compound; symmetry; case; functional; remark; result
monoclinic NiPt2Zr3; P21/m; -; PBEsol; -; density of states within about 0.4 eV of the Fermi level 0.752 states/eV per atom
tetragonal AgAu; P4/nmm; superlattice, 2/2 stacking; PBEsol; -; density of states within about 0.4 eV of the Fermi level 0.276 states/eV per atom
tetragonal MnRu2Sb; P4/mmm; -; PBEsol; -; net moment 1.0 μB per atom
B2 Mo0.5W0.5; -; superlattice, 1/1 stacking; WC; -; "density of states within about 0.4 eV of the Fermi level 0.540 states/eV per atom; shear modulus (Hill average) 144.5 GPa; Young's modulus (Hill average) 374.9 GPa; Poisson's ratio (Hill average) 0.297; longitudinal speed of sound in a polycrystal 5.811 km/s; transverse speed of sound in a polycrystal 3.120 km/s"
orthorhombic FeMnMo2V4; Pmm2; -; PBEsol; -; density of states within about 0.4 eV of the Fermi level 0.742 states/eV per atom
tetragonal Al2CoFeIr2Mn2; P-4m2; -; HSE06; doubtful: the cell's symmetry or starting geometry may have kept it from a lower structure; "density of states within about 0.4 eV of the Fermi level 0.319 states/eV per atom; spin polarisation near the Fermi level -18.71 %"
rhombohedral N2TiV; R-3m; superlattice, 4/4 stacking; PBEsol; -; energy of formation -1.6 eV per atom
tetragonal Bi2HgNa2Sr2Zn; P-4m2; superlattice, 1/1 stacking; PET-MAD-S 1.6 (machine-learned potential); -; energy of formation -0.6 eV per atom